Simulation summary

Compound, Symmetry, Functional, E_f [eV per atom]
monoclinic MnNiSi2, P21, DFT-r2SCAN, -0.39
Tl4SeI2, Cmce, r²SCAN+rVV10, -0.48